First-principles data

Crystal	Symmetry	System	Method	Remark	Result
Ti3Nb3Sn2	#155	(10-11) surface	r2SCAN meta-GGA	on (10−11), with the saddle 0.66 eV below the gas	dissociative adsorption barrier of gas-phase H2O (r2SCAN) 0.00 eV
Ti3SbN	#63	(130) surface	r2SCAN meta-GGA	on (130), with the saddle 0.53 eV below the gas	dissociative adsorption barrier of gas-phase H2O (r2SCAN) 0.00 eV
La2Co3	#64	(010) surface	r2SCAN meta-GGA	on (010), with the saddle 0.62 eV below the gas	dissociative adsorption barrier of gas-phase H2O (r2SCAN) 0.00 eV
Ni3PtSi4	#11	(012) surface	r2SCAN meta-GGA	on (012), with the saddle 0.35 eV below the gas	dissociative adsorption barrier of gas-phase H2O (r2SCAN) 0.00 eV
Y3GaO6	#36	(110) surface	r2SCAN meta-GGA	on (110), with the saddle 1.12 eV below the gas	dissociative adsorption barrier of gas-phase H2O (r2SCAN) 0.00 eV
WCoB	Pnma	(112) surface	r2SCAN meta-GGA	on (112), with the saddle 0.42 eV below the gas	dissociative adsorption barrier of gas-phase H2O (r2SCAN) 0.00 eV
PtGaSn	P4/nmm	(101) surface	r2SCAN meta-GGA	on (101), O next to Ga, H to Pt	dissociative adsorption barrier of gas-phase H2O (r2SCAN) 0.19 eV; Ea(H2O* dissociation, r2SCAN) 0.67 eV; transition-state (TS) energy for H2O splitting at the r2SCAN level 0.195 eV; energy of dissociatively adsorbed H2O with adjacent fragments, using the r²SCAN functional -0.28 eV
hexagonal close-packed Ti	-	(11-20) surface	r2SCAN meta-GGA	on (11−20), with the saddle 0.67 eV below the gas	dissociative adsorption barrier of gas-phase H2O (r2SCAN) 0.00 eV
Hf5CuPb3	#193	(10-10) surface	r2SCAN meta-GGA	on (10−10), with the saddle 0.41 eV below the gas	dissociative adsorption barrier of gas-phase H2O (r2SCAN) 0.00 eV
MoZn3	#221	(111) surface	r2SCAN meta-GGA	on (111), with the saddle 0.02 eV below the gas	dissociative adsorption barrier of gas-phase H2O (r2SCAN) 0.00 eV
Ta5Rh	#65	(001) surface	r2SCAN meta-GGA	on the Ta7Rh4 side of (001), with the saddle 0.88 eV below the gas	dissociative adsorption barrier of gas-phase H2O (r2SCAN) 0.00 eV
Sc3Co2Ga9	#71	(001) surface	r2SCAN meta-GGA	on (001), with the saddle 0.42 eV below the gas	dissociative adsorption barrier of gas-phase H2O (r2SCAN) 0.00 eV